{"compound": "Rh at the coincidence interface of Mo(001) with TiN(001)", "system": "one solute atom per 0.79 nm², matched at 8:9 surface cells, rotated by 45°, TiN strained by -0.7% and -0.7%", "method": "r²SCAN", "remark": "not checked against measurements; an idealized interface, with no sites tried inside the TiN", "solute free-surface segregation energy, TiN fracture surface vs bulk Mo substitutional site (negative if favourable) [eV]": 1.38}